Calculated properties

SnSi$_3$C$_4$ (P$\bar{4}$3m), substitutional Al on the Sn site ($\mathrm{Al_{Sn}}$), 1 in 8 by DFT-LDA (remark: doubtful) => net spin magnetic moment per cell 0.953 μ_B
TiMoGeSi$_3$(100) (C2), 6.2 Å film by PET-OMat-S (machine-learned potential) => specific surface energy 1.77 J/m2
indium gallium aluminum phosphide (In$_2$Ga$_2$AlP$_5$) (Imm2) by PET-OMat-S (machine-learned potential) => Voigt–Reuss–Hill shear modulus 39.34 GPa, E$_{Hill}$ 99.34 GPa, Poisson's ratio (Hill) 0.263, Vickers hardness predicted by an empirical model 5.941 GPa, aggregate compressional wave velocity V$_P$ 5.538 km s⁻¹, polycrystalline shear wave velocity 3.143 km s⁻¹
La$_2$TeI$_2$ (R$\bar{3}$m), 2D sheet, 1 layer by vdW-DF-cx => workfunction 3.85 eV
WMoS$_2$Se$_2$ (P3m1) by optB88-vdW => calculated E$_{LUMO}$ − E$_{HOMO}$ 0.166 eV
Mg$_2$Zn$_3$CdSSe$_5$ (P3m1) by r2SCAN+rVV10 => formation energy -1.01 eV atom⁻¹
intermetallic AgCuSn(001) (I4/mmm), 12.8 Å film by DFT (PBEsol) => workfunction 4.38 eV
SiGe(11$\bar{2}$0) (P$\bar{3}$m1), 9.9 Å film, hydrogen-capped by DFT (PBE) => valence band maximum below the vacuum level 4.59 eV